DFT results

C$_{6}$H$_{6}$B$_{2}$F$_{2}$O$_{4}$ in P$\bar{1}$, No. 2
functional: HSE06+BSE
binding energy of the lowest direct exciton: 1.402 eV
energy of the lowest bright exciton: 2.727 eV
refractive index at 589 nm with excitons: 1.852

SmHfSi in I4/mmm
functional: SevenNet-l3i5 (machine-learned potential)
bulk modulus: 80 GPa

AsAuF$_{6}$ in Fm$\bar{3}$m, No. 225
functional: r²SCAN
energy of formation: -1.78 eV/atom

CdS in I-4m2, on the lattice of MnS
functional: v2-sregTM
hole mass (harmonic mean over directions): 0.366 m_e
measured: unstrained CdS (phase not stated): hole mass 0.81 m_e (1.7 K, cyclotron resonance)